Simulation summary

## Sc3NiAu2 in P-3m1, (10-10) surface, 12.1 Å film
hybrid DFT (HSE06) results
remark: doubtful: it includes the strain energy of another functional's geometry
surface energy: 1.37 J/m²

## Cu3Co4 in R-3m
PET-OMat-S (machine-learned potential) results
lowest optical phonon at the zone centre (negative if imaginary): 52.66 cm⁻¹

## Ga4CoSc5(110) slab in P4/mmm, slab thickness = 4.5 Å
hybrid DFT (HSE06) results
work function: 3.47 eV

## K2YSbS4 in P2/m, neutral Sb-on-S antisite (next to 2 Sb and 1 Y), 32-atom cell, from the pure elements
optPBE-vdW results
remark: doubtful: it includes the strain energy of another functional's geometry
formation energy: 3.23 eV

## W2TaS6 in Cm, two-dimensional structure, 1-layer
DFT-LDA results
density of states within about 0.2 eV of the Fermi level: 0.308 states/eV per atom

## Cu2LaMgSi2 in C2/m, platinum dopant on a copper site, 1 out of 8
optB88-vdW results
density of states within about 0.4 eV of the Fermi level: 0.356 states/eV per atom

## Cu4C4N4SeS3 in R3m
DFT (r2SCAN) results
hole mass (harmonic mean over directions): 0.658 m_e
energy of mixing from CuCNS and CuCNSe in the R3m structure: 1.202 meV/atom

## CuLaCaSSe2 in Cmcm, neutral vacancy on the copper sublattice, 36-atom supercell, referenced to the pure elements
BEEF-vdW results
remark: doubtful: it includes the strain energy of another functional's geometry
formation energy: 0.91 eV